As(In) in indium arsenide (InAs) was studied in HSE06 (remark: further charges may be stable), where its charge-state transition level (2+/+) referenced to the VBM equals 0.31 eV and its charge-state transition level (2+/+) under the CBM equals 0.12 eV.